Simulation summary

Q: What does DFT (PBE) give for the (110) surface plane of fcc titanium (thickness t = 17.2 Å)?
A: The work function is 2.63 eV.
In experiments on Ti (hcp, P63/mmc), the work function is 4.33 eV.

Task: estimate the DFT (PBEsol) result for the (110) surface plane of manganese aluminum [P4/mmm] (thickness t = 3.9 Å).
Answer: largest local magnetic moment (spin contribution) 2.501 μB

Q: What does DFT (PBEsol) give for the (10-10) surface of Ti4Al2CN [P-3m1] (13.0 Å film)?
A: The mean distance to the closest neighbouring atom is 2.233 Å, the film thickness t from the outermost nuclear positions is 11.81 Å and the shortest interatomic distance is 2.002 Å.

Q: What does DFT (PBE) give for ordered Sn₀.₂Ge₀.₈ [Cm]?
A: The a is 7.309 Å, the lattice constant b is 4.218 Å and the c is 17.30 Å.